Relaxed structures from a DFT study of W on Sn's site in Zn2SnO4 (P4122)

They can include metastable forms and reference structures, such as a clean host or a free molecule. Learned potentials proposed many of the starting structures, and made any amorphous part.

A periodic cell (O64Sn15WZn32, charge +1, net moment 1 μB), relaxed in HSE06:
112
Lattice="6.133 6.133 -8.6148 6.133 -6.133 -8.6148 -6.133 6.133 -8.6148" pbc="T T T"
Zn 4.747 6.135 -23.696
O 4.545 3.203 -21.629
O 4.561 6.065 -21.597
Zn 6.131 4.751 -21.53
O 7.722 3.2 -21.444
Zn 4.578 7.686 -20.464
O 2.929 4.563 -19.486
Sn 7.581 3.066 -19.385
O 6.204 4.551 -19.429
O 6.211 1.57 -19.315
O 9.075 1.587 -19.287
O 2.928 7.739 -19.293
O 2.991 1.629 -19.21
Zn 4.572 4.579 -18.316
O 7.701 0.071 -17.282
O 1.64 2.914 -17.326
O 7.71 2.925 -17.324
O 1.574 6.206 -17.287
O 1.589 9.072 -17.321
O 4.476 0.096 -17.22
O 10.708 0.086 -17.186
W 3.023 1.397 -17.247
Zn 6.135 1.384 -17.238
Sn 9.194 1.44 -17.227
O 4.438 2.888 -17.156
O 4.557 6.201 -17.185
Sn 3.069 7.573 -17.235
O 1.706 0.113 -17.145
Zn 1.553 4.59 -16.146
Zn 1.56 10.62 -16.077
O -0.071 1.581 -15.157
O 3.181 1.581 -15.23
O 6.035 1.567 -15.165
O 9.33 1.587 -15.172
O 3.205 7.722 -15.175
Zn 4.752 -0.005 -15.054
Sn -1.451 3.07 -15.076
Sn 4.674 3.065 -15.093
O 6.047 4.546 -15.055
Zn -1.384 6.137 -15.082
Zn 4.749 6.134 -15.08
O -0.07 7.711 -15.126
Sn -1.445 9.197 -15.077
O 3.218 -1.581 -14.976
O 9.337 -1.584 -14.988
O 3.201 4.543 -14.985
O -0.077 4.558 -15.03
O -0.077 10.694 -15.024
Zn 1.541 1.553 -14
Zn 7.675 1.556 -14.01
Zn 1.558 7.682 -13.999
O 4.561 -2.936 -13.01
O 4.558 -0.07 -12.974
O -1.593 3.205 -13.017
O 4.544 3.193 -13.034
Zn 6.131 4.723 -12.951
O -1.576 6.062 -12.97
O 4.572 6.051 -12.971
Sn 3.072 -1.446 -12.913
Zn 6.131 -1.386 -12.926
Sn 9.2 -1.433 -12.934
O 1.577 -0.076 -12.882
O 7.699 -0.072 -12.881
Sn 3.067 4.69 -12.92
Zn 0.003 4.752 -12.928
O 1.578 6.06 -12.872
O 7.726 -2.938 -12.823
O 1.586 3.2 -12.837
O 7.705 3.212 -12.834
Zn -1.517 7.689 -11.86
Zn 4.573 1.556 -11.842
Zn 4.584 7.679 -11.845
O 2.928 -1.582 -10.86
O 2.929 4.547 -10.864
O -3.236 4.597 -10.862
Sn 7.582 -3.037 -10.773
O 6.203 -1.571 -10.815
Zn 1.382 0 -10.77
Zn 7.511 0.017 -10.779
Sn 1.44 3.063 -10.775
Sn 7.568 3.075 -10.769
O 0.07 4.559 -10.824
O 6.21 4.578 -10.804
Zn 1.395 6.126 -10.771
O 6.253 -4.578 -10.685
O 0.071 1.572 -10.725
O 2.928 1.585 -10.68
O 6.204 1.584 -10.719
Zn 4.57 -1.539 -9.69
Zn -1.557 4.555 -9.722
Zn 4.569 4.578 -9.686
O 1.576 0.075 -8.67
O 1.583 2.93 -8.715
Zn 6.093 -4.686 -8.62
O 4.559 0.079 -8.566
Zn 0.001 1.379 -8.624
Sn 3.066 1.446 -8.621
Zn 6.131 1.382 -8.615
O 4.546 -3.195 -8.527
O -1.592 2.939 -8.526
O 4.549 2.935 -8.522
Zn 1.556 -1.549 -7.551
Zn 1.556 4.571 -7.546
O 3.205 1.585 -6.56
O -0.074 1.571 -6.521
Sn -1.435 3.063 -6.462
O 3.2 -1.583 -6.373
O -0.077 4.564 -6.423
Zn 1.558 1.565 -5.409
Sn 3.065 -1.441 -4.318
O 1.572 -0.066 -4.284
Zn 1.357 0 -2.252

A periodic cell (O64Sn15WZn32, charge +2), relaxed in DD-RSH-CAM with forces of up to 0.26 eV/Å left:
112
Lattice="6.133 6.133 -8.6148 6.133 -6.133 -8.6148 -6.133 6.133 -8.6148" pbc="T T T"
Zn 4.724 6.127 -23.694
O 4.54 3.199 -21.636
O 4.551 6.041 -21.591
Zn 6.13 4.739 -21.529
O 7.737 3.203 -21.442
Zn 4.58 7.672 -20.464
O 2.931 4.535 -19.483
Sn 7.6 3.072 -19.392
O 6.228 4.547 -19.432
O 6.234 1.581 -19.31
O 9.078 1.597 -19.279
O 2.926 7.745 -19.28
O 3.01 1.625 -19.121
Zn 4.589 4.605 -18.328
O 7.697 0.099 -17.277
O 4.414 0.155 -17.312
O 1.675 2.872 -17.321
O 7.726 2.935 -17.335
O 1.578 6.218 -17.283
O 1.599 9.075 -17.328
O 10.703 0.099 -17.189
O 1.719 0.157 -17.16
W 3.067 1.366 -17.234
Sn 9.2 1.447 -17.232
Zn 6.194 1.465 -17.235
O 4.553 6.219 -17.18
Sn 3.065 7.575 -17.233
O 4.455 2.873 -17.146
Zn 1.544 4.604 -16.136
Zn 1.555 10.596 -16.054
O 3.124 1.619 -15.345
O -0.101 1.582 -15.154
O 5.982 1.564 -15.172
O 9.321 1.596 -15.185
O 3.206 7.746 -15.186
Sn -1.469 3.071 -15.073
Sn 4.674 3.1 -15.105
O 6.042 4.549 -15.058
Zn -1.398 6.137 -15.083
Zn 4.745 6.15 -15.077
O -0.087 7.713 -15.121
Sn -1.453 9.193 -15.077
O 9.34 -1.594 -14.969
O 3.246 -1.544 -14.977
Zn 4.805 -0.019 -14.955
O -0.096 4.547 -15.033
O 3.201 4.532 -14.98
O -0.091 10.686 -15.022
Zn 7.681 1.541 -13.998
Zn 1.466 1.55 -13.964
Zn 1.552 7.672 -14.002
O 4.525 3.177 -13.066
O 4.559 -2.926 -13.024
O 4.558 -0.084 -12.951
O -1.606 3.204 -13.023
Zn 6.13 4.707 -12.954
O -1.585 6.044 -12.962
O 4.567 6.031 -12.975
Sn 3.07 -1.452 -12.913
Sn 9.199 -1.451 -12.925
Zn 6.136 -1.426 -12.895
O 1.584 -0.089 -12.888
O 7.697 -0.101 -12.875
Zn 0.002 4.739 -12.936
Sn 3.064 4.682 -12.924
O 1.581 6.041 -12.874
O 7.738 -2.956 -12.786
O 1.591 3.198 -12.828
O 7.705 3.207 -12.825
Zn -1.467 7.685 -11.885
Zn 4.584 7.674 -11.852
Zn 4.577 1.558 -11.822
O 2.932 -1.586 -10.874
O 2.926 4.539 -10.88
O -3.247 4.588 -10.874
O 6.221 -1.583 -10.791
Zn 1.396 0.004 -10.766
Zn 7.52 0.016 -10.772
Sn 1.453 3.06 -10.772
Sn 7.571 3.065 -10.768
O 0.089 4.553 -10.829
O 6.214 4.558 -10.811
Zn 1.409 6.126 -10.772
O 6.283 -4.568 -10.68
Sn 7.59 -3.031 -10.748
O 0.086 1.581 -10.729
O 2.929 1.594 -10.668
O 6.22 1.583 -10.714
Zn -1.557 4.462 -9.797
Zn 4.567 -1.528 -9.681
Zn 4.567 4.576 -9.685
O 1.582 0.095 -8.671
O 1.591 2.937 -8.723
Zn 6.072 -4.666 -8.614
O 4.549 0.096 -8.563
Zn 0.006 1.39 -8.626
Zn 6.126 1.39 -8.609
Sn 3.065 1.459 -8.618
O 4.54 -3.197 -8.516
O -1.6 2.941 -8.521
O 4.541 2.935 -8.511
Zn 1.565 -1.529 -7.554
Zn 1.565 4.577 -7.549
O 3.204 1.594 -6.567
O -0.088 1.584 -6.522
Sn -1.439 3.067 -6.467
O 3.2 -1.587 -6.362
O -0.084 4.561 -6.424
Zn 1.555 1.557 -5.413
Sn 3.061 -1.452 -4.323
O 1.574 -0.084 -4.283
Zn 1.323 -0.021 -2.276

A periodic cell (O64Sn15WZn32, charge +1, net moment 1 μB), relaxed in DD-RSH-CAM with forces of up to 0.16 eV/Å left:
112
Lattice="6.133 6.133 -8.6148 6.133 -6.133 -8.6148 -6.133 6.133 -8.6148" pbc="T T T"
Zn 4.729 6.128 -23.696
O 4.539 3.203 -21.642
O 4.55 6.042 -21.593
Zn 6.131 4.739 -21.536
O 7.732 3.201 -21.437
Zn 4.581 7.677 -20.465
O 2.928 4.543 -19.491
Sn 7.591 3.071 -19.388
O 6.225 4.551 -19.433
O 6.226 1.581 -19.314
O 9.072 1.596 -19.279
O 2.927 7.735 -19.281
O 2.98 1.619 -19.212
Zn 4.582 4.598 -18.323
O 4.434 0.117 -17.261
O 7.701 0.095 -17.278
O 1.677 2.9 -17.32
O 7.723 2.931 -17.335
O 1.58 6.222 -17.28
O 1.597 9.071 -17.333
O 1.686 0.109 -17.226
O 10.695 0.092 -17.186
W 3.078 1.414 -17.228
Zn 6.157 1.429 -17.238
Sn 9.2 1.448 -17.233
O 4.552 6.223 -17.183
Sn 3.065 7.582 -17.232
O 4.47 2.911 -17.139
Zn 1.552 4.596 -16.142
Zn 1.554 10.669 -16.111
O 3.141 1.632 -15.259
O -0.096 1.579 -15.15
O 5.999 1.565 -15.166
O 9.325 1.596 -15.186
O 3.205 7.737 -15.183
Sn -1.459 3.069 -15.078
Sn 4.669 3.085 -15.084
Zn -1.397 6.135 -15.08
Zn 4.74 6.142 -15.074
O -0.088 7.712 -15.124
Sn -1.451 9.194 -15.078
O 3.225 -1.57 -14.971
O 9.337 -1.594 -14.974
Zn 4.755 -0.009 -15.021
O -0.092 4.55 -15.033
O 3.203 4.547 -14.972
O 6.039 4.548 -15.045
O -0.09 10.686 -15.029
Zn 7.672 1.544 -14.008
Zn 1.512 1.553 -13.991
Zn 1.55 7.677 -14.001
O 4.552 -2.926 -13.024
O 4.553 -0.085 -12.968
O -1.601 3.201 -13.03
O 4.534 3.191 -13.042
O -1.582 6.044 -12.966
O 4.562 6.04 -12.968
Sn 3.066 -1.451 -12.915
Zn 6.133 -1.412 -12.911
Sn 9.196 -1.45 -12.928
O 1.581 -0.089 -12.883
O 7.701 -0.095 -12.882
Zn 0 4.74 -12.93
Sn 3.068 4.685 -12.921
Zn 6.132 4.723 -12.935
O 1.58 6.043 -12.871
O 7.73 -2.943 -12.808
O 1.592 3.203 -12.823
O 7.711 3.204 -12.827
Zn -1.52 7.687 -11.857
Zn 4.579 1.551 -11.834
O 2.933 -1.59 -10.872
O 2.927 4.54 -10.875
O -3.225 4.555 -10.882
Sn 7.599 -3.056 -10.764
O 6.23 -1.589 -10.802
Zn 1.396 0.003 -10.77
Zn 7.525 0.006 -10.774
Sn 1.45 3.062 -10.772
Sn 7.575 3.063 -10.771
O 0.088 4.554 -10.821
O 6.223 4.559 -10.81
Zn 1.402 6.13 -10.769
O 6.261 -4.565 -10.685
O 0.087 1.58 -10.726
O 2.929 1.594 -10.667
O 6.221 1.578 -10.719
Zn 4.58 -1.541 -9.685
Zn -1.558 4.523 -9.75
Zn 4.577 4.578 -9.689
O 1.58 0.093 -8.669
O 1.592 2.932 -8.723
Zn 6.116 -4.716 -8.612
O 4.552 0.092 -8.566
Zn 0.002 1.392 -8.622
Zn 6.13 1.392 -8.613
Sn 3.066 1.454 -8.617
O 4.545 -3.204 -8.516
O -1.598 2.939 -8.517
O 4.54 2.932 -8.512
Zn 1.554 -1.539 -7.549
Zn 1.555 4.579 -7.546
O 3.203 1.593 -6.568
O -0.089 1.581 -6.516
Sn -1.445 3.065 -6.465
O 3.2 -1.59 -6.364
O -0.094 4.563 -6.427
Zn 1.553 1.549 -5.399
Sn 3.064 -1.452 -4.321
O 1.578 -0.086 -4.264
Zn -1.54 1.546 -3.227
Zn 1.378 -0.011 -2.203

A periodic cell (O64Sn15WZn32, charge +1, net moment 1 μB), relaxed in DD-RSH-CAM with forces of up to 0.12 eV/Å left:
112
Lattice="6.133 6.133 -8.6148 6.133 -6.133 -8.6148 -6.133 6.133 -8.6148" pbc="T T T"
Zn 4.736 6.135 -23.695
O 4.538 3.202 -21.64
O 4.555 6.046 -21.594
Zn 6.131 4.738 -21.531
O 7.73 3.2 -21.433
Zn 4.584 7.68 -20.463
O 2.928 4.552 -19.496
Sn 7.589 3.067 -19.386
O 6.22 4.547 -19.428
O 6.229 1.576 -19.319
O 9.073 1.595 -19.276
O 2.928 7.747 -19.282
O 2.986 1.632 -19.205
Zn 4.576 4.589 -18.319
O 7.708 0.088 -17.281
O 1.64 2.917 -17.337
O 7.718 2.926 -17.336
O 1.58 6.225 -17.285
O 1.596 9.076 -17.332
O 1.712 0.141 -17.15
O 4.478 0.115 -17.214
O 10.702 0.104 -17.187
W 3.025 1.409 -17.247
Zn 6.14 1.397 -17.237
Sn 9.194 1.45 -17.228
O 4.55 6.22 -17.187
Sn 3.068 7.583 -17.235
O 4.433 2.888 -17.145
Zn 1.547 4.599 -16.144
Zn 1.557 10.628 -16.077
O -0.088 1.587 -15.154
O 3.187 1.584 -15.233
O 6.021 1.574 -15.161
O 9.33 1.595 -15.183
O 3.204 7.731 -15.186
Zn 4.744 -0.005 -15.05
Sn -1.46 3.07 -15.077
Sn 4.667 3.063 -15.089
O 6.029 4.54 -15.056
Zn -1.396 6.138 -15.082
Zn 4.736 6.134 -15.082
O -0.087 7.717 -15.125
Sn -1.454 9.197 -15.077
O 3.216 -1.59 -14.965
O 9.337 -1.592 -14.977
O 3.2 4.532 -14.974
O -0.095 4.553 -15.031
O -0.092 10.688 -15.026
Zn 1.534 1.547 -13.998
Zn 7.673 1.549 -14.008
Zn 1.552 7.676 -13.999
O 4.552 -2.935 -13.021
O 4.554 -0.089 -12.971
O -1.601 3.204 -13.028
O 4.536 3.193 -13.043
Zn 6.13 4.711 -12.952
O -1.583 6.044 -12.97
O 4.564 6.033 -12.972
Sn 3.072 -1.456 -12.913
Zn 6.131 -1.399 -12.925
Sn 9.201 -1.444 -12.933
O 1.582 -0.094 -12.882
O 7.706 -0.091 -12.881
Zn 0.003 4.739 -12.927
Sn 3.066 4.68 -12.92
O 1.582 6.042 -12.874
O 7.734 -2.94 -12.811
O 1.593 3.199 -12.826
O 7.713 3.212 -12.823
Zn -1.509 7.683 -11.861
Zn 4.58 1.549 -11.841
Zn 4.585 7.672 -11.847
O 2.929 -1.59 -10.871
O 2.929 4.539 -10.875
O -3.234 4.584 -10.874
Sn 7.59 -3.04 -10.773
O 6.221 -1.578 -10.813
Zn 1.394 0 -10.769
Zn 7.524 0.016 -10.778
Sn 1.449 3.064 -10.774
Sn 7.578 3.075 -10.77
O 0.087 4.553 -10.822
O 6.227 4.572 -10.805
Zn 1.406 6.126 -10.771
O 6.267 -4.571 -10.689
O 0.089 1.578 -10.726
O 2.929 1.594 -10.669
O 6.222 1.589 -10.72
Zn 4.576 -1.533 -9.69
Zn -1.552 4.562 -9.722
Zn 4.575 4.584 -9.687
O 1.581 0.092 -8.669
O 1.591 2.931 -8.725
Zn 6.087 -4.67 -8.621
O 4.553 0.097 -8.568
Zn 0.001 1.391 -8.624
Zn 6.131 1.395 -8.615
Sn 3.066 1.456 -8.621
O 4.538 -3.194 -8.517
O -1.6 2.94 -8.515
O 4.54 2.936 -8.511
Zn 1.55 -1.544 -7.551
Zn 1.551 4.578 -7.546
O 3.204 1.594 -6.571
O -0.092 1.576 -6.521
Sn -1.445 3.063 -6.461
O 3.199 -1.591 -6.363
O -0.093 4.557 -6.422
Zn 1.551 1.558 -5.411
Sn 3.065 -1.451 -4.319
O 1.577 -0.085 -4.287
Zn 1.366 -0.001 -2.259
